DFT results

tetragonal TaRh [P4/mmm, tetragonal] was studied in r2SCAN, where its density equals 15.11 g/cm3, its energy relative to the most stable decomposition products equals 23 meV/atom, its atomization energy per atom equals 7.16 eV/atom and its DOS(E_F) equals 0.71 per eV per atom.
Within r2SCAN, tetragonal Ni12GeSb3 [P4/mmm, tetragonal] is found to have a density of 9.73 g/cm3, an energy relative to the most stable decomposition products of 51 meV/atom, an atomization energy per atom of 4.31 eV/atom and a DOS(E_F) of 0.68 per eV per atom.
Within r2SCAN+U, SrV2O(PO4)2 [Pnma] is found to have a density of 3.73 g/cm3 and an energy relative to the most stable decomposition products of -14 meV/atom.
orthorhombic perovskite sodium uranate(V) was studied in r2SCAN, where its density equals 7.29 g/cm3, its energy relative to the most stable decomposition products equals -54 meV/atom and its atomization energy per atom equals 6.15 eV/atom. In the lab, it shows a density of 7.2 g/cm³ (orthorhombic CaTiO3 type, X-ray density, X-ray powder diffraction).